First-principles data

With DFT (PBEsol), we obtain for V4Co5 (space group I4/mmm, No. 139) a density of states within about 0.4 eV of the Fermi level of 1.127 states/eV per atom.
Calculations on orthorhombic lanthanum titanium trioxide with GAM yield a density of states within about 0.4 eV of the Fermi level of 0.832 states/eV per atom.
With WC, we obtain for neutral Sb on the Ni site (Sb_Ni) in Ni3Sb (space group Pm-3n, No. 223) (32-site supercell) a density of states within about 0.4 eV of the Fermi level of 0.867 states/eV per atom.
Calculations on Fe6In2SnPb3 (space group Imm2) with HSE06 hybrid DFT (remark: not the ground state) yield a density of states within about 0.4 eV of the Fermi level of 0.365 states/eV per atom, a spin polarisation near the Fermi level of -18.54 %, a largest spin moment on one atom of 3.069 μB and an energy of mixing from Fe3InSn2 and Fe3InPb2 in the P6/mmm structure of 3.858 meV/atom.
With r2SCAN meta-GGA, we obtain for the neutral Pt vacancy (V_Pt) (next to 7 Ni and 5 Pt) in Pt7Ni5 (space group P2/m, No. 10) (24-site supercell) a density of states within about 0.4 eV of the Fermi level of 0.981 states/eV per atom, a spin polarisation near the Fermi level of -44.24 %, a net spin moment of the cell of 13.05 μB and a largest spin moment on one atom of 1.028 μB.
Calculations on the neutral Ba self-interstitial (Ba_i) in Ba2CaTaO6 (space group C2/m, No. 12) (30-site supercell) with DFT (PBEsol) yield a density of states within about 0.4 eV of the Fermi level of 0.511 states/eV per atom.
With DFT (PBEsol), we obtain for the AuSb (001) surface (space group Pnma, No. 62) (slab thickness = 11.2 Å) a density of states within about 0.4 eV of the Fermi level of 0.478 states/eV per atom.
Calculations on a Mn atom occupying a Ni lattice site (Mn_Ni) in Heusler LiNi2Ge (substitution level 1/16) with HSE06 hybrid DFT (remark: doubtful: the cells may be in different spin or electronic states, so their differences needn't come from the stated change) yield a density of states within about 0.4 eV of the Fermi level of 0.191 states/eV per atom and a net spin moment of the cell of 14.45 μB.
Calculations on a neutral Si vacancy (3-fold site) in LaPtSi2 (space group Cmcm) (32-atom cell) with AM05 yield a density of states within about 0.4 eV of the Fermi level of 0.389 states/eV per atom.
With HSE06 hybrid DFT, we obtain for a Cd atom occupying a Mg lattice site (Cd_Mg) (7-fold site) in Ba2Mg6Sn3 (space group P31m, No. 157) (substitution level 1/18) a density of states within about 0.4 eV of the Fermi level of 0.296 states/eV per atom.
With r2SCAN+SOC, we obtain for ZrInSn (space group Cmcm) a density of states within about 0.4 eV of the Fermi level of 0.459 states/eV per atom.
With MN15-L, we obtain for an In atom occupying a Mo lattice site (In_Mo) in molybdenum diphosphide (MoP2) (space group Cmc21, No. 36) (doped with 12.5% indium) a density of states within about 0.4 eV of the Fermi level of 0.229 states/eV per atom.